With RPA@r²SCAN, we obtain for CsAsH [C2/m] a formation energy of -0.4 eV per atom.
Calculations on hexagonal LiZrPd2 [No. 194] with HSE yield a formation energy of -0.7 eV per atom.